1. bilayer of boron phosphide on WSSe (S-W-Se from the bottom) in AbA Ab stacking, stacking sequence read from the bottom up, capital letters denote anions, lattice-matched by strain: r²SCAN+rVV10 (remark: not checked against measurements) energy relative to AbA Bc stacking 46.94 meV per unit cell, interlayer spacing between the facing atomic planes 3.815 Å, electrostatic potential step (vacuum above minus below) 765.5 mV